hexagonal gallium nitride, Be incorporated on the Ga sublattice neighboring Be incorporated on the Ga sublattice, charge -1, Cs symmetry, local vibrational mode: the highest of 9 by HSE06 at r2SCAN's lattice (remark: may lie within the host's longitudinal optical band) -> ω_harm 793 cm^-1
bare RuAl(110), ordered monolayer of the alcohol C12H26O (R-OH → RO* + ½ H2, R = dodecyl) by rev-vdW-DF2 (remark: not checked against measurements; r2SCAN+rVV10's magnetism here may be an artefact; a small difference, which magnifies errors) -> reaction energy ΔEr per molecule inserted into the monolayer (from 3.19 to 3.99 molecules/nm², negative if downhill) -2.4 eV, reaction energy ΔEr per molecule inserted into the monolayer (from 3.99 to 5.32 molecules/nm², negative if downhill) -1.5 eV